[r2SCAN+rVV10] Cs₂RbFeF₆(110) in Fm3̄m, 13.0-Å-thick slab: surface energy per unit area = 0.42 J m⁻²
[GGA-PBEsol] NiAu₂ in I4/mmm, substitutional Ag on the Au site (Ag_Au), substitution level 1/18: DOS within ~0.4 eV of EF = 1.166 states/eV per atom
[HSE] CrAg3S4 in I-42m: maximum local spin moment = 2.012 μB
[SCAN+rVV10] MgV₂Cl₆ in C2/m, isolated sheet, 1 layer thick (remark: not the ground state): electron affinity = 2.75 eV
[HSE] copper nitride (Cu₃N) in Pm3̄m, substitutional Sb on the Cu site (Sb_Cu), substitution level 1/24 (remark: doubtful): substitution energy = 2.86 eV
[HSE] LiCdPSe₄(100) in I4̄, 12.4-Å-thick slab: average nearest-neighbour interatomic distance = 2.302 angstrom, geometric slab thickness excluding atomic radii = 12.17 angstrom, minimum interatomic distance = 2.133 angstrom
[GGA-PBEsol] NiCu₃Al(112̄0) in R3m, 5.2-Å-thick slab: magnetic moment = 0.08 μ_B/atom
[r²SCAN] TaNb₃As₂P₂ in C2: DOS within ~0.4 eV of EF = 0.224 states/eV per atom
[GAM] BaPtSi3 in I4mm, (100) surface, 6.6 Å film (remark: doubtful: it includes the strain energy of another functional's geometry): surface energy per unit area = 0.69 J m⁻²
[HSE] GaAl₅P₆ in R3, neutral P-site vacancy (V_P) (site 2 of 4), 48-atom supercell: mean outward NN displacement Δr around the defect = -0.186 angstrom, maximum host-atom displacement Δr_max = 0.260 angstrom
[HSE] HfTa₂VC₃ in R3m, neutral C-site vacancy (v_C) (next to 6 Ta), 28-atom supercell: DOS within ~0.4 eV of EF = 0.324 states/eV per atom
[AM05] Zr₂Ni₂Sb(100) in P4/mbm, 10.2-Å-thick slab: theoretical energy gap = 0.00 eV
[PET-OMat-S (machine-learned potential)] Mg₄Pt₂PdAg in R3̄m: lowest Γ-point phonon frequency excluding acoustic modes (imaginary reported as negative) = 66.12 1/cm
[PBEsol+DMFT] V₂PtSi₂(100) in P4/mbm, 6.2-Å-thick slab: max. long-lived d moment (PM state) = 0.461 μB, instantaneous d-shell moment (maximum over sites) = 1.984 μB, effective mass enhancement = 1.441
[GGA-PBEsol] SrRh₂Zn, slab cut parallel to the (112̄0) plane, ≈11-Å-thick layer with the outermost Rh substituted by Ru, indices in the ordered crystal's lattice basis: average nearest-neighbour interatomic distance = 2.550 angstrom, thickness excluding van der Waals radii = 9.025 angstrom, nearest-neighbour separation between a substitutional atom and the host film = 2.452 angstrom
[LDA] manganese ditelluride (MnTe₂) in Cmcm: DOS within ~0.4 eV of EF = 0.474 states/eV per atom, maximum local spin moment = 2.969 μB [lab value: MnTe2 (cubic, Pa-3): ordered moment 5 μB (for Mn, 4.2 K)]
[r2SCAN+SOC] ZrTa2Al4 in I4/mmm, neutral Al-on-Zr antisite, 28-atom cell: DOS within ~0.4 eV of EF = 0.389 states/eV per atom
[r²SCAN] NbWS2Se2 in P3m1, As substituting for Se (site 3 of 4), 1 in 16 (remark: doubtful: it includes the strain energy of another functional's geometry): substitution energy = 1.67 eV
[r²SCAN] RuPtO₄(010) in P2₁/c, 9.0-Å-thick slab: surface energy per unit area = 1.80 J m⁻²
[LDA] CuInW2O8 in P2, neutral W interstitial, 24-atom cell, from the pure elements (remark: doubtful: it includes the strain energy of another functional's geometry): energy of formation = 2.14 eV
[HSE] CaRhSi(100) in P4/nmm, 6.1-Å-thick slab (remark: doubtful: it includes the strain energy of another functional's geometry): surface energy per unit area = 1.24 J m⁻²
[GGA-PBEsol] RbNaTlBi, slab cut parallel to the (112̄0) plane, ≈11-Å-thick layer with the outermost Na substituted by Li, indices in the ordered crystal's lattice basis: average nearest-neighbour interatomic distance = 3.110 angstrom, thickness excluding van der Waals radii = 8.521 angstrom, nearest-neighbour separation between a substitutional atom and the host film = 2.747 angstrom
[r2SCAN+SOC] ZrTa₂Ir₂Ga₂ in R3̄m: DOS within ~0.2 eV of EF = 0.235 states/eV per atom
[OFR2] MgBeSe2 in Cm: directional harmonic mean hole mass ⟨1/mh*⟩⁻¹ = 0.508 m_0
[HSE] YAgSe₂(112̄0) in P3̄m1, 16.1-Å-thick slab: surface energy per unit area = 0.59 J m⁻²
[HSE03] Hf₂CSe(112̄0) in R3m, 8.4-Å-thick slab: vacuum work function = 3.79 eV
[optB88-vdW] La3Ru2 in R-3c, neutral Ar interstitial, 30-atom cell (remark: doubtful: the cells may differ in a second way, such as a distortion that only some of them made, so their differences needn't come from the stated change): DOS within ~0.4 eV of EF = 0.617 states/eV per atom
[r2SCAN+D3(BJ)-ATM] LiCaBi(100) in Pnma, 3.8-Å-thick slab: electron affinity = 1.77 eV
[r2SCAN+D3(BJ)-ATM] CaVGe₃ in P6₃/mmc: DOS within ~0.2 eV of EF = 0.376 states/eV per atom
[r²SCAN] Sr2AsI in R-3m, (11-20) surface, 13.7 Å film: theoretical minimum vertical band gap = 1.507 eV
[r2SCAN+rVV10] Li₄MgCdCo₂N₄ in Pm (remark: not the ground state; doubtful: the cell and its end members may not have kept one structure): mixing energy relative to Li₂MgCoN₂ and Li₂CdCoN₂ in the R3m structure = -7.695 meV atom⁻¹
[mBEEF] PdAg2F5 in P-1, neutral F vacancy (site 3 of 3), 32-atom cell, from the pure elements (remark: doubtful: it includes the strain energy of another functional's geometry): energy of formation = 2.37 eV